Rb2MgGeBr6 (space group Pc) by at 0 K, r2SCAN+rVV10 → largest clamped electro-optic coefficient 46.59 pm/V, clamped Pockels figure of merit n³r maximised over direction 364.2 pm/V, largest clamped electro-optic figure of merit n³r/ε with ε along the field 27.10 pm/V